DFT results

Crystal, Symmetry, System, Method, Result
Ag2InBi3, Amm2, "+1.5% biaxial strain in the (001) plane, other dimensions held", r²SCAN+rVV10, average DOS within approximately ±0.2 eV of the Fermi level 0.404 states/eV per atom
LaMnPtGe2, "I-4m2, tetragonal", (001) plane strained biaxially by -2%, DFT (PBEsol), a 4.126 Å; length of lattice vector c 10.75 Å; ρ_calc 9.697 g cm⁻³; nearest-neighbor distance averaged over all atoms 2.628 Å; distance from manganese to the closest atom in its first coordination shell 2.486 Å; maximum distance from Mn to its first-shell neighbors 2.488 Å